ordered ZnS0.4Se0.4Te0.2 (space group No. 160) (+0.8% equibiaxial strain in (0001)) was studied in DFT-PBEsol, where its mean atomic volume equals 22.4 Å^3/atom.